compound & space group & system & functional & result \\
\hline
zinc-blende magnesium sulphide & - & - & MACE-MPA-0 (machine-learned potential) & highest phonon frequency at q = 0 for the cell used in the calculation 304.8 1/cm \\
monoclinic Rb$_2$LiIrI$_2$Br$_4$ & C2/m & - & PBEsol & highest phonon frequency at q = 0 for the cell used in the calculation 277.1 1/cm; energy of mixing ΔE$_{mix}$ (reference states: Rb$_2$LiIrBr$_6$ and Rb$_2$LiIrI$_6$, both in space group P$\bar{3}$m1) 0.020 meV atom⁻¹ \\
tetragonal PtNiRu$_2$ & P4/mmm & - & PET-OMat-S (machine-learned potential) & highest phonon frequency at q = 0 for the cell used in the calculation 232.3 1/cm \\
rock-salt yttrium monoselenide & Fm$\bar{3}$m & - & PET-OMat-S (machine-learned potential) & highest phonon frequency at q = 0 for the cell used in the calculation 200.0 1/cm \\
monoclinic K$_2$H$_2$TeS & Cm & - & PET-MAD-S 1.6+D3(BJ) (machine-learned potential) & highest phonon frequency at q = 0 for the cell used in the calculation 4293 1/cm \\
tetragonal Gd$_3$TiO & P$\bar{4}$m2 & cell parameters taken from Gd$_3$ZrO & MACE-MPA-0 (machine-learned potential) & highest phonon frequency at q = 0 for the cell used in the calculation 361.9 1/cm \\
cubic BaSrAlTaO$_6$ & F$\bar{4}$3m & - & r²SCAN & highest phonon frequency at q = 0 for the cell used in the calculation 824.8 1/cm \\
wurtzite-derived magnesium germanium nitride & - & - & r²SCAN & highest phonon frequency at q = 0 for the cell used in the calculation 793.6 1/cm \\
KRbAg2Se2 & P4mm & - & r²SCAN & highest phonon frequency at q = 0 for the cell used in the calculation 143.7 1/cm; energy of mixing ΔE$_{mix}$ (reference states: KAgSe and RbAgSe, both in space group P4/nmm) 4.182 meV atom⁻¹ \\
monoclinic Ba$_4$YLu$_3$O$_{10}$ & C2 & - & r²SCAN & highest phonon frequency at q = 0 for the cell used in the calculation 652.1 1/cm; energy of mixing ΔE$_{mix}$ (reference states: Ba$_2$Lu$_2$O$_5$ and Ba$_2$Y$_2$O$_5$, both in space group Ima2) -2.396 meV atom⁻¹ \\
tetragonal YZr$_2$Pt$_2$Rh & I4mm & - & PET-MAD-S 1.6 (machine-learned potential) & highest phonon frequency at q = 0 for the cell used in the calculation 190.4 1/cm \\
tetragonal TiCrC & P4/nmm & - & MACE-MPA-0 (machine-learned potential) & highest phonon frequency at q = 0 for the cell used in the calculation 619.3 1/cm \\
orthorhombic CuGaSeS & I2$_1$2$_1$2$_1$ & - & PBEsol & highest phonon frequency at q = 0 for the cell used in the calculation 327.5 1/cm \\
monoclinic Al$_2$CrN$_3$ & C2/m & cell parameters taken from Sc$_2$CrN$_3$ & PET-OMat-S (machine-learned potential) & highest phonon frequency at q = 0 for the cell used in the calculation 559.1 1/cm \\
orthorhombic Ga$_3$AlAsP$_3$ & Pmm2 & - & HISS+SOC & highest phonon frequency at q = 0 for the cell used in the calculation 441.5 1/cm \\
rhombohedral CsRbHBr & R3m & - & r²SCAN & highest phonon frequency at q = 0 for the cell used in the calculation 529.9 1/cm \\